Simulation summary

When Ta4Ag (I4/mmm) is calculated with EAM (force field), the cell volume per atom is 18.2 Å^3/atom.

When Zr$_{2}$VRu$_{3}$Si$_{3}$ (Amm2, No. 38) is calculated with DFT-PBE, the magnetic moment per atom is 0.15 μB/atom.

When B2 NbRu is calculated with RPBE, the electronic DOS in a window of about ±0.2 eV centered on the Fermi energy is 1.530 states/eV per atom and the average Fermi velocity is 3.456 10⁵ m/s.

We ran PBE+U on Mn2PdAg3O6 (C2/m) and found that its cell length a is 5.720 Å, its lattice constant b is 8.984 Å, its c is 6.410 Å and its β (conventional cell) is 102.3 deg.